Calculated properties

Q: What does LAK give for Cr substituting for W in WMo2 (space group P-3m1) (16.7% Cr)?
A: The average DOS within approximately ±0.4 eV of the Fermi level is 0.507 states/eV per atom.

Q: What does r²SCAN give for a (001)-oriented orthorhombic sodium tetrafluoroborate surface (13.7-Å-thick slab)?
A: The E<sub>surf</sub> is 0.2 J/m2.

Task: estimate the GGA-PBEsol result for neutral interstitial Li (Li<sub>i</sub>) in lithium (space group Im-3m) (simulation box of 54 atoms).
Answer: average DOS within approximately ±0.4 eV of the Fermi level 0.475 states/eV per atom

Q: What does PET-MAD-S 1.6 (machine-learned potential) give for a (10-10)-oriented ordered Ga<sub>0.5</sub>Al<sub>0.5</sub> surface (space group R-3m) (8.4-Å-thick slab)?
A: The E<sub>surf</sub> is 0.7 J/m2.

Measurements on undoped GaP (cubic, F-43m) find a band gap of 2.26 eV (300 K).
Q: What does r²SCAN give for a neutral P antisite on the Ga site (P<sub>Ga</sub>) in gallium phosphide (space group R-3m) ((0001)-oriented, in-plane biaxial strain of +0.75%, supercell size 28 atoms)?
A: The calculated widest gap in the density of states around E<sub>F</sub> is 0.698 eV and the calculated ε(lowest unoccupied) − ε(highest occupied) is 0.234 eV.

Q: What does GGA-PBE give for the (001) surface of IrPd2NiGe2 (space group P-4m2) (12.9 Å film)?
A: The average nearest-neighbor distance is 2.499 Å, the geometric slab thickness excluding atomic radii is 10.72 Å and the shortest nearest-neighbor distance is 2.448 Å.

Task: estimate the DFT-LDA result for a sheet of BiSbSe<sub>3</sub> (space group R3m) (number of layers: 2).
Answer: E<sub>vac</sub> − E<sub>VBM</sub> 5.4 eV

Q: What does GGA-PBE give for K5NaAu2O2 (space group I4/mmm)?
A: The average volume per atom is 28 A^3/atom.